Computed values

compound & symmetry & system & theory & remark & result \\
\hline
dicobalt carbide & Pnnm & neutral vacancy on the C sublattice (V$_{\mathrm{C}}$), C-rich growth conditions & DFT (r2SCAN) & - & unrelaxed formation energy 0.63 eV; change of net moment 0.0 μB \\
(111)-oriented MgCa$_{3}$Te$_{4}$ surface & P4/mmm & top layer CaTe, then CaTe and MgTe, from the bulk band edges & hybrid DFT (HSE06) & - & ionization energy 4.86 eV \\
(01-120)-oriented Ga$_{4}$CdAs$_{4}$Se surface & R3m & top layer Ga4CdAs4Se, then Ga4CdAs4Se, from the bulk band edges & hybrid DFT (HSE06) & - & electron affinity 4.31 eV \\
ScAgBaTe$_{2}$Se & Cmcm & vacancy on the Te sublattice (V$_{\mathrm{Te}}$) & hybrid DFT (HSE06) & further charges may be stable; By its imaginary polar vibration the perfect crystal would distort at 0 K, and these numbers are for the undistorted form & transition level above valence band (+2/0) 0.71 eV; transition level below conduction band (+2/0) 0.53 eV \\
(11-21)-oriented SnPdYb surface & P-62m & top layer 2 Pd, then 2 Yb & DFT (r2SCAN) & - & work function 3.57 eV \\
V7O13 & P-1 & (001) surface, ending in O over V2O, O and O & DFT (r2SCAN) & - & work function 4.67 eV \\
Sr2CoWO6 & P21/c & (010) surface, ending in O over O, from the bulk band edges & hybrid DFT (HSE06) & - & ionization energy 6.47 eV \\
Cs2ZrF6 & P-3m1 & Al on Zr's site & r2SCAN with HSE06 band edges & further charges may be stable & transition level above valence band (0/-1) 3.90 eV; transition level below conduction band (0/-1) 5.32 eV \\
(11-20)-oriented CoYSr$_{3}$O$_{6}$ surface & R-3c & top layer 2 Sr, then 2 O, from the bulk band edges & hybrid DFT (HSE06) & - & ionization energy 4.24 eV \\
zinc oxide & - & N-vacancy pair (N$_{\mathrm{O}}$–V$_{\mathrm{Zn}}$) & DFT (r2SCAN) & N_O–v_Zn(+3) can rearrange into a lower defect; N_O–v_Zn can rearrange into a lower defect & metastable transition level above valence band (+3/+2) 0.38 eV \\
Cu$_{2}$CdSi$_{0.5}$Ge$_{0.5}$S$_{4}$ & Pmn2$_{1}$ & randomly mixed alloy & DFT (r2SCAN) & - & mixing energy 0.8 meV/atom; interaction parameter 0.025 eV per shared site; density 4.46 g/cm³; volume above Vegard's law 0.0 % \\
CaGe2P2 & R-3m & - & hybrid DFT (HSE06) & - & computed layer band gap 1.47 eV \\
Ag3Cu3P2S8 & P1 & (010) surface, ending in S over Cu2S, from the bulk band edges & hybrid DFT (HSE06) & - & ionization energy 6.05 eV \\
(001)-oriented monoclinic hafnium molybdate surface & C2/c & top layer O, then O and O, from the bulk band edges & DFT (r2SCAN) & - & ionization energy 8.43 eV \\
NaAuI$_{4}$O$_{12}$ & P1 & vacancy on the Au sublattice (V$_{\mathrm{Au}}$), assuming phase equilibrium with the bulk decomposition products & r2SCAN with HSE06 band edges & further charges may be stable & formation energy with Fermi level at valence band top (charge -3) 9.37 eV \\
chalcopyrite silver gallium telluride & - & - & r2SCAN+rVV10 & - & nearest neighbours (Ga–Te) 2.63 Å; nearest neighbours (Ag–Te) 2.77 Å \\